First-principles data

Calculations on orthorhombic Zn8N4H3F (C222, #21) with r²SCANh (remark: doubtful: it includes the strain energy of another functional's geometry) yield an enthalpy of mixing ΔH_mix from the I41/amd end members Zn2NF and Zn2NH of -6.372 meV/atom.

Calculations on Zn4N2HF (F222) with PET-MAD-S 1.6 (machine-learned potential) yield an enthalpy of mixing ΔH_mix from the I41/amd end members Zn2NF and Zn2NH of 7.121 meV/atom.